DFT results

With r2SCAN on HSE06 geometries, we obtain for Mn on Ga's site next to Sc on Ga's site in wurtzite GaN (space group P63mc) (charge +2, spin 1, about Cs symmetry, nucleus: Ga with 4 N at 1.92 to 2.04 Å, 3.21 Å from the atom with the most spin, mean of 2 alike) (remark: the isotropic part lacks core polarization; in a test radical the isotropic part was over 25% off the all-electron value) a Fermi contact term for ⁶⁹Ga of 26.4 MHz and a ⁶⁹Ga anisotropic hyperfine parameter b (A∥ = a + 2b) of 2.10 MHz.